Calculated properties

Compound	Case	Method	Remark	Result
dehydrated amorphous SiO2 with strained, exposed Si sites and 1.4 free OH/nm²	surface O atom (bonded to Si, and to Si of the adsorbate; 0.8 Å below the adsorbate-free surface's top heavy atom) beside reacted SiCl4 (split into Cl3Si (on O) and Cl (on Si)), 0.69 nm⁻² coverage	HSE06 ΔSCF on r²SCAN+rVV10 geometries	its lab check passed, but had no case like this; one small patch, and a learned potential made the glass; the surface is metastable, as it has a lower form; other products may be lower	BE(O 1s) relative to E_vac of the surface prior to adsorption (single-line experimental calibration) 538.30 eV; O 1s BE shift from the substrate signal 0.14 eV
amorphous HfO2 with 6.7 OH per nm²	surface O atom (bonded to Hf, and to Mo of the adsorbate; level with the adsorbate-free surface's top heavy atom) beside the adsorbed product of the step O-H* + MoO2Cl2 → O-MoO2Cl* + HCl, coverage 0.84 per nm²	r²SCAN ΔSCF on r²SCAN+rVV10 geometries	its lab check passed, but had no case like this; one small patch, and a learned potential made the glass; the product may have lower forms	BE(O 1s) relative to E_vac of the surface prior to adsorption (single-line experimental calibration) 535.54 eV; O 1s BE shift from the substrate signal 1.19 eV; O 1s core-level shift excluding final-state screening, relative to the same line of the substrate 1.19 eV; final-state term of ΔEB(O 1s) relative to the substrate peak 0.00 eV
hydroxylated α-Al2O3(0001) (15.3 bridging OH/nm²)	surface O atom (bonded to H and 2 Al, and to Al of the adsorbate; donating 2 H bonds to O; 0.1 Å above the adsorbate-free surface's top heavy atom) beside intact adsorbed AlMe2(OiPr), 0.73 nm⁻² coverage	PBEsol ΔSCF on r²SCAN+rVV10 geometries	its lab check passed, but had no case like this	BE(O 1s) relative to E_vac of the surface prior to adsorption (single-line experimental calibration) 536.41 eV; O 1s BE shift from the substrate signal 2.07 eV